Calculations on intermetallic TaVGa2 (space group Pm, no. 6) with r2SCAN meta-GGA (remark: doubtful: the cell and its end members may not have kept one structure) yield an E_mix (ref. TaGa and VGa, both Cmcm) of 85.14 meV atom⁻¹.